Simulation summary

Formula & Symmetry & Functional & Mean atomic volume [Å³ per atom] \\
\hline
magnesium cadmium mercury telluride MgCd2HgTe4 & Cm, monoclinic & MACE-MPA-0 (machine-learned potential) & 36 \\